Calculated properties

formula	symmetry	method	result
ZrSnTe	I4/mmm, #139	DFT-r2SCAN	unscreened free-carrier plasma energy ħω_p 3.70 eV; lowest bare plasma energy over all polarisations 1.59 eV; lowest plasmon energy ħω_pl 16.50 eV; solar absorptivity of the opaque material 48 %; visible transmittance T_vis at a film thickness of 10 nm 25 %; spectral width of the indefinite-permittivity range 0.48 eV
Ba2Zn4GaSn3	P-4m2	DFT-r2SCAN	unscreened free-carrier plasma energy ħω_p 3.83 eV; lowest bare plasma energy over all polarisations 2.03 eV; lowest plasmon energy ħω_pl 11.32 eV; solar absorptivity of the opaque material 43 %; visible transmittance T_vis at a film thickness of 10 nm 19 %; spectral width of the indefinite-permittivity range 0.00 eV
Ca2Ir2In3Ge	Cm	DFT-r2SCAN	unscreened free-carrier plasma energy ħω_p 4.20 eV; lowest bare plasma energy over all polarisations 2.93 eV; lowest plasmon energy ħω_pl 12.97 eV; negative of the ratio of the real to the imaginary part of the permittivity at 633 nm 0.23; solar absorptivity of the opaque material 43 %; visible transmittance T_vis at a film thickness of 10 nm 35 %
YAgSn2	P4/mmm, #123	DFT-r2SCAN	unscreened free-carrier plasma energy ħω_p 5.76 eV; lowest bare plasma energy over all polarisations 5.58 eV; lowest plasmon energy ħω_pl 13.14 eV; negative of the ratio of the real to the imaginary part of the permittivity at 633 nm 0.65; solar absorptivity of the opaque material 31 %; visible transmittance T_vis at a film thickness of 10 nm 25 %
CeIrSi3	I4mm	DFT-r2SCAN	unscreened free-carrier plasma energy ħω_p 2.39 eV; lowest bare plasma energy over all polarisations 2.04 eV; lowest plasmon energy ħω_pl 16.85 eV; solar absorptivity of the opaque material 46 %; visible transmittance T_vis at a film thickness of 10 nm 21 %; spectral width of the indefinite-permittivity range 0.00 eV
Sr8Pd3Pt2	Cmmm, #65	DFT-r2SCAN	unscreened free-carrier plasma energy ħω_p 1.65 eV; lowest bare plasma energy over all polarisations 1.58 eV; lowest plasmon energy ħω_pl 9.71 eV; negative of the ratio of the real to the imaginary part of the permittivity at 633 nm 0.59; solar absorptivity of the opaque material 44 %; visible transmittance T_vis at a film thickness of 10 nm 42 %
YPtZn11	C2/m	DFT-r2SCAN	unscreened free-carrier plasma energy ħω_p 5.27 eV; lowest bare plasma energy over all polarisations 4.76 eV; lowest plasmon energy ħω_pl 12.76 eV; negative of the ratio of the real to the imaginary part of the permittivity at 633 nm 0.59; solar absorptivity of the opaque material 31 %; visible transmittance T_vis at a film thickness of 10 nm 25 %
Sr4Rh	Cmce	r²SCAN+rVV10	unscreened free-carrier plasma energy ħω_p 2.58 eV; lowest bare plasma energy over all polarisations 2.50 eV; lowest plasmon energy ħω_pl 5.48 eV; negative of the ratio of the real to the imaginary part of the permittivity at 633 nm 0.63; solar absorptivity of the opaque material 41 %; visible transmittance T_vis at a film thickness of 10 nm 50 %